DFT results

LDA predicts that MgCdPb2O4 (P4mm) (remark: doubtful: it includes the strain energy of another functional's geometry) has an E_f of -1.43 eV atom⁻¹.
r2SCAN predicts that ScBP2 (Amm2, no. 38) (remark: doubtful: it includes the strain energy of another functional's geometry) has an E_f of -0.49 eV atom⁻¹.